Computed values

| Crystal | Case | Theory | Remark | Barrier to permeation (highest point of the easiest path through the glass, relative to the free gas) [eV] | Barrier to diffusion (highest point of the easiest path through the glass, relative to the lowest site) [eV] |
|---|---|---|---|---|---|
| phosphosilicate glass with one P to eight Si (modelled as Si32P4O74) | one H2O molecule, at one cell's bottleneck, in a ring of 9 Si, 2 P and 11 O atoms, centred 1.54 Å from the nearest atom of the undisturbed glass, closest contact H to O 1.61 Å | rev-vdW-DF2 on r²SCAN+rVV10 geometries | not checked against measurements; the glass is a bond-switching model | 0.29 | 0.80 |